DFT results

crystal, space group, system, theory, remark, result
monoclinic HfO2, P21/c, "C on O's site next to La on Hf's site, on the O site with 4 Hf neighbours at a mean 2.20 Å, net spin 1 μB at charge -2 and 0 μB at charge -3, in a metastable form at charge -3", r²SCAN, the pair isn't bound at some charges; the host also self-traps holes; such energies were too low in their lab check, classical (Franck-Condon) emission energy for radiative hole capture at charge -3 2.31 eV; vertical hole photoionization energy of the defect in charge state -2 4.09 eV
zinc-blende SiC, -, "point defect B_C, μ_tot(q = 0) = 1 μB, μ_tot(q = -1) = 0 μB", HSE, such energies were too low in their lab check, "vertical luminescence energy for conduction-band electron capture, initial defect charge 0 1.13 eV; vertical photoionization energy for electron emission from charge state -1 1.90 eV; classical (Franck-Condon) emission energy for radiative hole capture at charge -1 0.33 eV; vertical hole photoionization energy of the defect in charge state 0 1.10 eV"